formula; space group; case; theory; result; expt.
AlCuPdZn; #99; -; SCAN; calculated band gap 0.00 eV; -
SiGe; Imm2; -1.6% biaxial strain in the (001) plane; GW (G₀W₀@r2SCAN); calculated band gap 0.55 eV; Si0.5Ge0.5 (alloy, amorphous): optical gap = 1.43 eV (film, hydrogenated a-Si,Ge:H, about 50 at.% Ge, magnetron sputtered, Tauc plot)
In2S3; C2/m; -; PET-OMat-S (machine-learned potential); lowest optical phonon at the zone centre (negative if imaginary) 27.97 cm⁻¹; -
MgPt2ScSr; #119; constrained to the SrMgTiPt2 lattice; r2SCAN+rVV10; density of states within about 0.2 eV of the Fermi level 0.435 states/eV per atom; -
IrKTe2; #164; -; GGA-PBEsol; volume 27.6 Å³ per atom; -
Cu4Si; #65; -; PET-MAD-S 1.6 (machine-learned potential); volume 12.8 Å³ per atom; -
BaCaO6SrW; #8; -; r²SCAN; "density 6.293 g/cm³; mean distance to the nearest neighbour 2.096 Å; lattice constant a 10.12 Å; lattice constant b 5.870 Å; lattice constant c 5.920 Å; β of the conventional cell 125.2 °"; -
IrCu2Al3; P-3m1; -; mBEEF; density of states within about 0.2 eV of the Fermi level 0.252 states/eV per atom; -